Computed values

When a slab model of the monoclinic HfO2 (110) surface (P21/c, free-standing, 8 cation layers) (with 2 adsorbed H2O per face in a 38 Å² surface unit cell) is calculated with PBEsol on r2SCAN+rVV10 geometries (remark: the same calculation in r2SCAN+rVV10 missed its lab check), the surface energy (mean of both faces, relative to the crystal and free H2O at 0 K) is 0.12 J/m² and the energy change from the bare film (per H2O taken up, negative if favorable) is -1.662 eV.
We ran LDA on r2SCAN+rVV10 geometries on a free-standing (112) film of 8 cation layers cut from tetragonal (P42/nmc) Hf0.5Zr0.5O2 (indexed on a 3.6 × 3.6 × 5.2 Å cell, Hf and Zr in alternate planes, with 3 H2O taken up on each face per 37 Å² cell) (remark: the same calculation in r2SCAN+rVV10 missed its lab check; it may have no barrier to the lower form; only metastable) and found that its surface energy (mean of both faces, relative to the crystal and free H2O at 0 K) is -0.51 J/m².
We ran r2SCAN on r2SCAN+rVV10 geometries on a free-standing (100) film of 6 cation layers cut from antipolar orthorhombic (Pbca) ZrO2 (indexed on a 10.1 × 5.3 × 5.1 Å cell, with 2 HF taken up on each face per 27 Å² cell) (remark: not checked against measurements) and found that its surface energy (mean of both faces, relative to the crystal and free HF at 0 K) is -0.91 J/m², its energy relative to the bulk monoclinic (P21/c) phase and free HF at 0 K is -214.3 meV per cation, its energy of the crystal that it was cut from relative to the bulk monoclinic (P21/c) phase is 39.8 meV per cation and its energy change from the bare film (per HF taken up, negative if favorable) is -2.331 eV.
We ran LDA on r2SCAN+rVV10 geometries on a freestanding (0001)-oriented film of wurtzite ZnO (P63mc, 3 cation layers thick) (2×2 in-plane supercell, A = 36 Å², 2 OH⁻ added to the positive termination and an equal number of H⁺ to the negative one) (remark: not checked against measurements) and found that its surface energy (mean of both faces, relative to the crystal and free H2O at 0 K) is 0.48 J/m² and its energy relative to the bulk wurtzite (P63mc) phase and free H2O at 0 K is 181.3 meV per cation.